compound & symmetry & case & method & result \\
\hline
PbZnTe2 & R-3m & on the lattice of CdZnTe2 & PBE & average distance from each atom to its closest neighbor 2.909 Å; average of the 6 shortest interatomic distances from the Pb site 3.137 Å \\
V2O3 & R-3m & +1.6% biaxial strain in the (0001) plane, other dimensions held & PBEsol & average distance from each atom to its closest neighbor 1.788 Å; minimum first-shell distance around V 1.788 Å; longest V bond length in the first coordination shell 1.788 Å \\
Ta$_{6}$PtAl & P$\bar{4}$m2 & on the lattice of Mo6PtAl & PBEsol & average distance from each atom to its closest neighbor 2.535 Å; average of the 14 shortest interatomic distances from the Ta site 2.873 Å \\
ScNbO4 & P-4m2 & on the lattice of YNbO4 & PBEsol & average distance from each atom to its closest neighbor 2.018 Å; average of the 4 shortest interatomic distances from the Sc site 2.064 Å \\